{"formula": "SrCaZrTiO6", "sg": "I-4", "xc": "rigid-ion Morse (force field)", "remark": "doubtful: the cell and its end members may not have kept one structure", "energy of mixing from Sr2ZrTiO6 and Ca2ZrTiO6 in the I4/m structure [meV/atom]": 7.681}